Relaxed structures from a DFT study of SiF4 adsorbed on Si-terminated tetragonal WSi2(112) precovered with 9.6 F per nm²

They can include metastable forms and reference structures, such as a clean host or a free molecule. Learned potentials proposed many of the starting structures, and made any amorphous part.

A slab (F16Si61W24), relaxed in rev-vdW-DF2 with the first 48 atoms held:
101
Lattice="12.8777 0 0 -3.2607 9.6582 0 0 0 25" pbc="T T F"
Si 3.079 3.092 6
Si 9.518 3.092 6
Si -0.154 6.311 6
Si 6.285 6.311 6
Si 3.051 9.531 6
Si 9.49 9.531 6
Si 5.51 2.3 6.67
Si 11.949 2.3 6.67
Si 2.276 5.519 6.67
Si 8.715 5.519 6.67
Si -0.957 8.739 6.67
Si 5.482 8.739 6.67
W 1.479 1.485 7.322
W 7.918 1.485 7.322
W 4.685 4.705 7.322
W 11.124 4.705 7.322
W 1.451 7.924 7.322
W 7.89 7.924 7.322
Si 3.887 0.671 7.973
Si 10.326 0.671 7.973
Si 0.654 3.89 7.973
Si 7.093 3.89 7.973
Si 3.86 7.109 7.973
Si 10.299 7.109 7.973
Si 3.085 3.098 8.643
Si 9.524 3.098 8.643
Si -0.148 6.317 8.643
Si 6.29 6.317 8.643
Si 3.057 9.537 8.643
Si 9.496 9.537 8.643
W 5.493 2.283 9.294
W 11.932 2.283 9.294
W 2.26 5.503 9.294
W 8.699 5.503 9.294
W -0.973 8.722 9.294
W 5.465 8.722 9.294
Si 1.462 1.468 9.946
Si 7.901 1.468 9.946
Si 4.668 4.688 9.946
Si 11.107 4.688 9.946
Si 1.435 7.907 9.946
Si 7.874 7.907 9.946
Si 3.893 0.676 10.616
Si 10.332 0.676 10.616
Si 0.66 3.896 10.616
Si 7.099 3.896 10.616
Si 3.866 7.115 10.616
Si 10.304 7.115 10.616
W 3.056 3.084 11.232
W 9.495 3.089 11.249
W 3.045 9.521 11.225
W 9.498 9.514 11.224
W -0.16 6.312 11.266
W 6.295 6.325 11.313
Si 2.267 5.512 11.881
Si -0.953 8.748 11.881
Si 5.497 8.732 11.909
Si 5.487 2.274 11.967
Si 11.944 2.29 11.971
Si 8.697 5.499 12.006
Si 7.928 7.945 12.608
Si 7.874 1.48 12.742
Si 4.62 4.645 12.692
Si 11.114 4.706 12.706
Si 1.436 1.459 12.791
Si 1.423 7.888 12.784
W 3.874 7.137 13.142
W 10.363 7.164 13.147
W 3.912 0.688 13.191
W 10.371 0.689 13.192
W 0.686 3.919 13.163
W 7.072 3.932 13.191
Si 9.607 3.044 13.788
Si 3.028 3.084 13.799
Si 3.002 9.505 13.779
Si 9.476 9.477 13.784
Si -0.189 6.249 13.852
Si 6.036 6.155 13.992
Si 2.39 5.572 14.503
Si -0.902 8.841 14.502
Si 5.317 9.093 14.518
Si 8.563 4.83 14.938
F 9.485 6.236 15.043
F -0.336 2.889 15.067
F 6.039 2.85 15.103
Si 11.403 1.64 15.35
F 6.835 6.828 15.289
Si 4.842 1.669 15.361
F 2.273 5.473 16.109
F -1.018 8.697 16.109
F 5.209 9.064 16.122
F 12.296 0.697 16.32
F 5.616 0.704 16.396
F 3.88 2.468 16.386
F 10.479 2.357 16.46
F 8.385 4.552 16.495
F -1.04 5.414 16.615
Si -1.216 5.963 18.093
F 10.317 6.771 18.166
F 0.005 6.888 18.437
F -1.264 4.743 19.08

A slab (F16Si61W24), relaxed in rev-vdW-DF2 with the first 48 atoms held:
101
Lattice="12.8777 0 0 -3.2607 9.6582 0 0 0 25" pbc="T T F"
Si 3.079 3.092 6
Si 9.518 3.092 6
Si -0.154 6.311 6
Si 6.285 6.311 6
Si 3.051 9.531 6
Si 9.49 9.531 6
Si 5.51 2.3 6.67
Si 11.949 2.3 6.67
Si 2.276 5.519 6.67
Si 8.715 5.519 6.67
Si -0.957 8.739 6.67
Si 5.482 8.739 6.67
W 1.479 1.485 7.322
W 7.918 1.485 7.322
W 4.685 4.705 7.322
W 11.124 4.705 7.322
W 1.451 7.924 7.322
W 7.89 7.924 7.322
Si 3.887 0.671 7.973
Si 10.326 0.671 7.973
Si 0.654 3.89 7.973
Si 7.093 3.89 7.973
Si 3.86 7.109 7.973
Si 10.299 7.109 7.973
Si 3.085 3.098 8.643
Si 9.524 3.098 8.643
Si -0.148 6.317 8.643
Si 6.29 6.317 8.643
Si 3.057 9.537 8.643
Si 9.496 9.537 8.643
W 5.493 2.283 9.294
W 11.932 2.283 9.294
W 2.26 5.503 9.294
W 8.699 5.503 9.294
W -0.973 8.722 9.294
W 5.465 8.722 9.294
Si 1.462 1.468 9.946
Si 7.901 1.468 9.946
Si 4.668 4.688 9.946
Si 11.107 4.688 9.946
Si 1.435 7.907 9.946
Si 7.874 7.907 9.946
Si 3.893 0.676 10.616
Si 10.332 0.676 10.616
Si 0.66 3.896 10.616
Si 7.099 3.896 10.616
Si 3.866 7.115 10.616
Si 10.304 7.115 10.616
W 3.056 3.084 11.233
W 9.495 3.089 11.25
W 3.045 9.52 11.225
W 9.498 9.514 11.223
W -0.16 6.312 11.267
W 6.295 6.325 11.313
Si 2.267 5.512 11.88
Si -0.953 8.748 11.882
Si 5.496 8.732 11.909
Si 5.487 2.274 11.967
Si 11.944 2.289 11.97
Si 8.697 5.499 12.006
Si 7.928 7.945 12.608
Si 7.873 1.48 12.742
Si 4.62 4.645 12.692
Si 11.114 4.705 12.706
Si 1.438 1.459 12.788
Si 1.422 7.888 12.785
W 3.874 7.137 13.142
W 10.363 7.164 13.148
W 3.912 0.688 13.19
W 10.371 0.689 13.193
W 0.686 3.919 13.161
W 7.072 3.933 13.191
Si 9.607 3.045 13.788
Si 3.028 3.084 13.799
Si 3.001 9.506 13.779
Si 9.477 9.476 13.782
Si -0.191 6.249 13.853
Si 6.036 6.155 13.992
Si 2.384 5.573 14.499
Si -0.905 8.849 14.508
Si 5.316 9.093 14.518
Si 8.562 4.831 14.941
F 9.486 6.234 15.046
F -0.325 2.883 15.052
F 6.041 2.851 15.102
Si 11.408 1.638 15.344
F 6.835 6.83 15.288
Si 4.842 1.672 15.36
F 2.248 5.476 16.108
F -1.02 8.723 16.112
F 5.209 9.065 16.122
F 12.292 0.69 16.318
F 5.615 0.706 16.397
F 3.881 2.473 16.384
F 10.509 2.382 16.461
F 8.371 4.55 16.494
F -1.046 5.372 16.629
F 0.311 3.607 17.908
Si -0.529 4.926 18.061
F 0.361 6.074 18.655
F 11.107 4.674 18.987

A slab (F16Si61W24), relaxed in rev-vdW-DF2 with the first 48 atoms held:
101
Lattice="12.8777 0 0 -3.2607 9.6582 0 0 0 25" pbc="T T F"
Si 3.079 3.092 6
Si 9.518 3.092 6
Si -0.154 6.311 6
Si 6.285 6.311 6
Si 3.051 9.531 6
Si 9.49 9.531 6
Si 5.51 2.3 6.67
Si 11.949 2.3 6.67
Si 2.276 5.519 6.67
Si 8.715 5.519 6.67
Si -0.957 8.739 6.67
Si 5.482 8.739 6.67
W 1.479 1.485 7.322
W 7.918 1.485 7.322
W 4.685 4.705 7.322
W 11.124 4.705 7.322
W 1.451 7.924 7.322
W 7.89 7.924 7.322
Si 3.887 0.671 7.973
Si 10.326 0.671 7.973
Si 0.654 3.89 7.973
Si 7.093 3.89 7.973
Si 3.86 7.109 7.973
Si 10.299 7.109 7.973
Si 3.085 3.098 8.643
Si 9.524 3.098 8.643
Si -0.148 6.317 8.643
Si 6.29 6.317 8.643
Si 3.057 9.537 8.643
Si 9.496 9.537 8.643
W 5.493 2.283 9.294
W 11.932 2.283 9.294
W 2.26 5.503 9.294
W 8.699 5.503 9.294
W -0.973 8.722 9.294
W 5.465 8.722 9.294
Si 1.462 1.468 9.946
Si 7.901 1.468 9.946
Si 4.668 4.688 9.946
Si 11.107 4.688 9.946
Si 1.435 7.907 9.946
Si 7.874 7.907 9.946
Si 3.893 0.676 10.616
Si 10.332 0.676 10.616
Si 0.66 3.896 10.616
Si 7.099 3.896 10.616
Si 3.866 7.115 10.616
Si 10.304 7.115 10.616
W 3.057 3.084 11.229
W 9.495 3.091 11.25
W 3.044 9.52 11.226
W 9.497 9.512 11.224
W -0.16 6.312 11.271
W 6.296 6.325 11.31
Si 2.258 5.518 11.886
Si -0.946 8.742 11.887
Si 5.497 8.732 11.908
Si 5.489 2.272 11.966
Si 11.944 2.29 11.973
Si 8.697 5.502 12.006
Si 7.93 7.944 12.607
Si 7.871 1.481 12.74
Si 4.623 4.644 12.674
Si 11.113 4.705 12.705
Si 1.431 1.459 12.781
Si 1.423 7.883 12.803
W 3.881 7.134 13.139
W 10.363 7.166 13.149
W 3.914 0.693 13.193
W 10.368 0.689 13.191
W 0.688 3.915 13.164
W 7.069 3.935 13.188
Si 9.603 3.044 13.788
Si 3.035 3.066 13.79
Si 2.999 9.497 13.777
Si 9.462 9.483 13.781
Si -0.199 6.232 13.866
Si 6.043 6.157 13.987
Si 2.541 5.442 14.497
Si -0.998 8.953 14.511
Si 5.315 9.089 14.517
Si 8.556 4.83 14.942
F -0.352 2.88 15.082
F 6.033 2.9 15.076
F 9.496 6.221 15.057
F 6.847 6.84 15.276
Si 11.382 1.635 15.357
Si 4.87 1.685 15.351
F 2.465 5.3 16.106
F -1.167 8.856 16.113
F 5.203 9.051 16.121
F 12.257 0.682 16.332
F 5.724 0.785 16.388
F 3.895 2.447 16.39
F 10.447 2.353 16.456
F 8.344 4.547 16.491
F 1.43 7.846 16.47
Si 1.655 7.706 18.032
F 3.189 7.522 18.312
F 0.849 6.455 18.539
F 1.123 8.998 18.749
